| compound | symmetry | case | theory | computed band gap [eV] |
|---|---|---|---|---|
| (110) Co2Fe3Ni3 surface | No. 99 | film 6.9 angstroms in thickness | HSE06 | 0.00 |